AgAlTe2 (I-42d), In substituting for Al, 1 in 10 | DFT-LDA | substitution energy E_sub 0.40 eV
zinc carbide Zn₂C (Pnnm), cobalt on the zinc site, 1 out of 16 | r2SCAN meta-GGA (remark: doubtful: it includes the strain energy of another functional's geometry) | substitution energy E_sub 0.81 eV